{"compound": "VLi₆Br₈", "space_group": "#139", "system": "Te substituting for Br (Te_Br) (6-fold site), on 1 of 16 sublattice sites", "method": "LDA", "total spin moment m_s of the cell [μ_B]": 5, "max. atomic spin moment m_s [μ_B]": 2.224}